Simulation summary

## Rb₆H₄ClF (space group C2/m, monoclinic), same cell size and shape as K₆H₄ClF
GW (G₀W₀@r2SCAN) results
theoretical band gap: 5.93 eV